Calculations on orthorhombic WOS in Cmmm with DFT-PBEsol yield a calculated band-gap energy of 0.00 eV. Calculations on trigonal SnGe₅ in P3m1 with DFT-PBE yield a mean density of states in a window of roughly ±0.4 eV centred on EF of 0.085 states/eV per atom. With DFT-r2SCAN, we obtain for the (001) surface of rock-salt PbTe in Fm-3m (19.7 Å film) an electron affinity χ of 3.50 eV. As measured, PbTe (cubic, Fm-3m) has an electron affinity of 4.6 eV (298 K). Calculations on tetragonal Ta₂VC₃ in I4/mmm with MACE-MPA-0 (machine-learned potential) yield a B0 of 334 GPa. Calculations on the point defect Ga_Ge (site 1 of 2) in tetragonal ordered Ge₂.₅Si₀.₅N₄ in I4̄ (1-in-10 replacement) with MACE-MPA-0 (machine-learned potential) yield a substitution energy E_sub of 0.03 eV. Calculations on tetragonal BaEuTi₂O₆ in P4/mmm with DFT-r2SCAN yield a mean density of states in a window of roughly ±0.4 eV centred on EF of 0.496 states/eV per atom, a spin polarization around the Fermi energy of 65.24 % and a largest on-site spin moment of 6.392 μB. Calculations on a free-standing 2D crystal of monoclinic HfZrS₂Se₂ in Cm (2 layers thick) with LAK yield an electron affinity χ of 5.10 eV. Calculations on tetragonal Al₃Sn in I4/mmm with PBE+D3(BJ) yield a mean density of states in a window of roughly ±0.4 eV centred on EF of 0.473 states/eV per atom. With DFT-r2SCAN, we obtain for the orthorhombic Cs₂S₃ (100) surface in Cmc2₁ (15.1 Å thick layer) a surface energy per unit area of 0.20 J m⁻². With DFT-r2SCAN, we obtain for the θ-TaN (112̄0) surface in P6̄m2 (5.9 Å thick layer) a mean density of states in a window of roughly ±0.2 eV centred on EF of 0.542 states/eV per atom. Calculations on the L12 Mg₃Sn (111) surface (5.1 Å thick layer) with revPBE+D3(BJ) (remark: doubtful: it includes the strain energy of another functional's geometry) yield a surface energy per unit area of 0.97 J m⁻². With DFT-r2SCAN, we obtain for the point defect V_Zr⁰ in beta-ZrNI (24-atom host supercell) a largest on-site spin moment of 0.504 μB.